Simulation summary

DFT (r2SCAN) run on Mg(HSO4)2 in P21/c (remark: without LO-TO splitting) finished: highest-frequency Γ mode without LO–TO splitting = 3342 1/cm
HSE06+SOC run on Sr2P2S6 in P21/c, conduction-band electrons finished: thermopower at 300 K for a doping level of 1e+18 cm⁻³ = -592 μV K⁻¹, thermopower at 300 K for a doping level of 1e+19 cm⁻³ = -394 μV K⁻¹, thermopower at 300 K for a doping level of 1e+20 cm⁻³ = -203 μV K⁻¹, thermopower at 300 K for a doping level of 1e+21 cm⁻³ = -81 μV K⁻¹
r2SCAN+SOC run on CuLuSrS3 in Cmcm, free holes finished: thermopower at 900 K for a doping level of 1e+18 cm⁻³ = 724 μV K⁻¹, thermopower at 900 K for a doping level of 1e+19 cm⁻³ = 526 μV K⁻¹, thermopower at 900 K for a doping level of 1e+20 cm⁻³ = 332 μV K⁻¹, thermopower at 900 K for a doping level of 1e+21 cm⁻³ = 153 μV K⁻¹
HSE06+SOC run on Ag2CaF8 in I422, free holes finished: maximum PF/τ at 300 K = 9.8 ×10¹⁰ W/(m K² s), maximum PF/τ at 600 K = 21 ×10¹⁰ W/(m K² s), maximum PF/τ at 900 K = 24 ×10¹⁰ W/(m K² s)